Calculated properties

- La2ScAlO6 (P4/mmm), at 4 GPa: r2SCAN meta-GGA dilatation ΔV/V -2.022 %
- GeSb2Se4 (I-4m2, tetragonal), under 2 GPa pressure: DFT (PBEsol) dilatation ΔV/V -3.180 %
- RuNbN2 (P4/mmm, tetragonal), under 3 GPa pressure: DFT (PBE) dilatation ΔV/V -0.957 %
- CsYO2 (P63/mmc, hexagonal), under 1.5 GPa pressure: DFT (PBEsol) dilatation ΔV/V -1.639 %